Ca2Ni4ZnSb3 (P-4m2)
functional: r²SCAN
ε2^inter(0.5 eV): 61
ε2^inter(0.75 eV): 28
ε2^inter(1 eV): 23
ε2^inter(1.25 eV): 17
ε2^inter(1.5 eV): 16
ε2^inter(2 eV): 12